tetragonal SnHgRb2Te4 (I-42m, No. 121), free carriers (electrons) by HSE06 + SOC => Seebeck coefficient at 300 K (doping 1e+18 per cm³) -336 μV/K, Seebeck coefficient at 300 K (doping 1e+19 per cm³) -153 μV/K, Seebeck coefficient at 300 K (doping 1e+20 per cm³) -42 μV/K
tetragonal cobalt digermanide (I4/mcm, No. 140) by r²SCAN => mean phonon frequency (Co) 181 cm-1, mean phonon frequency (Ge) 159 cm-1